Calculated properties

At the HSE level, Rb$_2$PdH$_6$ in Fm$\bar{3}$m, no. 225 (uniaxial [110] strain of +0.8%) shows a calculated direct gap E$_g$,dir of 4.508 eV.

At the HSE12 level, Ag$_2$CdSnTe$_4$ in I$\bar{4}$2m, no. 121 shows a calculated direct gap E$_g$,dir of 0.898 eV.